Calculated properties

| formula | space group | system | experiment | functional | remark | result |
|---|---|---|---|---|---|---|
| YRu<sub>3</sub>B<sub>2</sub> | P6/mmm, no. 191 | - | - | DFT (PBEsol) | - | crystal density 8.91 g/cm^3; E<sub>hull</sub> (compound itself excluded from the hull) -8 meV/atom; density of states at the Fermi energy 0.58 per eV per atom |
| V<sub>2</sub>O<sub>5</sub> | C2/m, no. 12 | temperature: 300 | V2O5 (Pmmn): thermal conductivity 4.4 W/(m K) (298 K) | Boltzmann equation in the hybrid HSE06 | relaxed again to a c axis 14% longer than its try's | average lattice thermal conductivity at 300 K from the Boltzmann transport equation (HSE06) 3.34 W/m-K; average phonon linewidth as a percentage of frequency at 300 K from a BTE calculation at the HSE06 level 4.64 %; κ<sub>C</sub>/(κ<sub>P</sub> + κ<sub>C</sub>) at 300 K (phonon BTE, HSE06) 10.09 % |
| BiScCl<sub>6</sub> | P-31c, no. 163 | - | - | Meep, on r2SCAN with the gap of HSE06 | - | wire-grid polarizer extinction ratio at 193 nm 40.8 dB; WGP transmittance at 193 nm 28 % |
| Sc<sub>4</sub>As<sub>2</sub>Se<sub>3</sub> | Immm, no. 71 | - | - | HSE06 hybrid DFT | - | theoretical electronic band gap 0.2 eV |
| Ti2Ru4BeSi | I41/amd | (211) surface | - | r2SCAN meta-GGA | - | work function φ 4.0 eV |
| MgGeAsP | I212121 | - | - | r2SCAN meta-GGA | - | modulus of rigidity 32 GPa; E 83 GPa |
| CsGa2Al2Sb3Te2 | P-4m2 | - | - | r2SCAN+rVV10 | - | net magnetization 0.0 μB per atom |
| MgGa<sub>2</sub>O<sub>4</sub> | Pnma, no. 62 | carriers: electrons | - | HSE06 hybrid DFT | - | HSE06 conduction-band effective mass in the light-mass direction 0.29 m0; maximum eigenvalue of the electron effective mass tensor at the HSE06 level 0.30 m0; electron density-of-states effective mass (HSE06) 0.29 m0; assured conduction-band density of states effective mass at the HSE06 level 0.29 m0; electron Fermi-surface complexity factor calculated with the HSE06 hybrid functional 1; assured HSE06 conduction-band complexity factor 1 |
| D03-ordered Fe<sub>3</sub>Co | - | (110) surface | - | r2SCAN meta-GGA | - | γ<sub>surf</sub> 2.6 J/m2 |
| PF<sub>3</sub> | P2<sub>1</sub>3, no. 198 | - | - | r2SCAN meta-GGA | - | average volume per atom 20 Å^3/atom |
| Ca3Mg2Hg3 | P63/mcm | - | - | r2SCAN meta-GGA | - | crystal density 6.06 g/cm^3; E<sub>hull</sub> (compound itself excluded from the hull) 24 meV/atom; cohesive energy E<sub>c</sub> 1.84 eV/atom; density of states at the Fermi energy 0.52 per eV per atom |
| Cd<sub>2</sub>B<sub>9</sub>N<sub>9</sub> | P-6, no. 174 | - | - | r2SCAN meta-GGA | - | variation of reflectance R with polarisation at 633 nm 10 points |
| Zn<sub>2</sub>SiO<sub>4</sub>-III | - | (210) surface | - | r2SCAN meta-GGA | - | ionisation energy 7.3 eV |
| Ca2Ge7O16 | P-4b2 | (201) surface | - | r2SCAN meta-GGA | - | γ<sub>surf</sub> 1.1 J/m2 |
| Ba<sub>2</sub>NiTiO<sub>5</sub> | P4/mmm, no. 123 | - | - | r2SCAN+rVV10 | - | bulk elastic modulus 160 GPa |
| MgAgSn | F-43m, no. 216 | - | - | r2SCAN meta-GGA | - | average volume per atom 23 Å^3/atom |